When Hf6RhZn5 intermetallic [Immm, No. 71] is calculated with r²SCAN, the density of states at the Fermi level with spin-orbit coupling is 0.47 per eV per atom and the cohesive energy with SOC is 4.38 eV/atom.
When the europium chromium oxide Eu3CrO6 [Cmc21, No. 36] is calculated with r²SCAN, the total magnetic moment per atom is 2.10 μB per atom.
We ran r²SCAN on the lanthanum silver aluminum germanide La3AgAl3Ge2 [P-62m, No. 189] and found that its L* value is 80, its CIE 1976 a* coordinate is -2, its yellowness (b*) is 2 and its chroma in the CIE L*a*b* colour space is 3.
When the sodium rhenium fluoride NaReF8 [P4/nmm, No. 129] is calculated with r²SCAN, the magnitude of the Re quadrupole coupling constant is 1060 MHz and the highest pure quadrupole resonance frequency of rhenium is 318 MHz.
We ran r2SCAN+rVV10 on Cd2As2PI [C2/c, No. 15] and found that its main component Vzz of the EFG tensor at P is -7.26 ×10²¹ V/m², its ηQ(P) is 0.84, its main component Vzz of the EFG tensor at I is -19.2 ×10²¹ V/m², its ηQ(I) is 0.06, its magnitude of the I quadrupole coupling constant is 319 MHz and its highest pure quadrupole resonance frequency of iodine is 95.6 MHz.
We ran HSE06 on SrAl2Se2S2 [Cccm, No. 66] and found that its computed lowest direct bandgap is 4.49 eV and its computed Eg^SOC is 4.41 eV.
We ran r²SCAN on NaCr2RhO8 [C2/m] and found that its shortest Cr–O bond length is 1.59 Å, its shortest Rh–O bond length is 1.96 Å and its shortest Na–O bond length is 2.40 Å.
We ran r²SCAN on the scandium cobalt germanide Sc2Co3Ge4 [Cmce, No. 64] and found that its average Bader volume per Sc atom is 10.8 Å³, its average Bader volume per Co atom is 13.3 Å³ and its average Bader volume per Ge atom is 17.2 Å³.
When Ba5AuBi2O [P4/mmm] is calculated with r2SCAN+rVV10, the average Bader volume per Ba atom is 30.1 Å³, the average Bader volume per Au atom is 52.6 Å³, the average Bader volume per Bi atom is 59.1 Å³ and the average Bader volume per O atom is 16.8 Å³.
When Zr2MnAl3 intermetallic [R-3m, No. 166] is calculated with r²SCAN, the density of electronic states at εF is 0.72 per eV per atom.
We ran r²SCAN on BaSrCa2Ag4 intermetallic [R-3m, No. 166] and found that its ΔHf is -0.22 eV/atom.
We ran r2SCAN shifted to the HSE06 gap on SrCuTeF [P4/nmm, No. 129] and found that its RI (long-wavelength limit) is 2.45, its electronic dielectric constant is 6.02, its refractive index n (λ = 589 nm) is 2.63, its long-wavelength birefringence is 0.139, its birefringence at a wavelength of 589 nm is 0.203 and its direct absorption edge (α = 1 μm⁻¹) is 2.92 eV.